## SiTe2, neutral Si vacancy in a sheet, 24-atom cell
HSE12 results
calculated max. energy gap near E_F: 2.178 eV
calculated HOMO-LUMO energy gap ΔE_HL: 2.178 eV

## Rb2Sb2Al2O7 in P-3m1, F on the O site (FO) (5-fold site), 1 in 14
r²SCAN results
remark: doubtful: two programs disagree under PBEsol
maximum local spin moment: 0.310 Bohr magnetons

## WTa2 in Cmcm, (001) surface, 9.2 Å film
HSE06 results
calculated band gap: 0.00 eV

## GaFe5 in Cmmm, (100) surface, 3.9 Å film
HSE12 results
total magnetic moment per atom: 2.53 Bohr magnetons per atom

## GaV2C MAX phase, Co on the Ga site (Co(Ga)), 1 in 8
MACE-MPA-0 (machine-learned potential) results
substitution energy: 1.40 eV

## ZrHfN2O in I4mm, (100) surface, 8.0 Å film
LDA results
E_vac − E_CBM: 2.83 eV

## FeSi in Pm-3m, (110) surface, 13.5 Å film
HISS results
calculated band gap: 0.00 eV
measured: bulk FeSi (cubic, P213): band gap = 0.06 eV (approximate, below 100 K; gap closes at higher temperature)

## TaIrSi in Pnma
LDA results
density of electronic states g(E) within roughly 0.4 eV on either side of the Fermi level: 0.325 states/eV per atom